wurtzite GaAs in P63mc by PBEsol => calculated band gap 0.4 eV; vs experiment: GaAs (cubic, F-43m): band gap = 1.4 eV (298 K)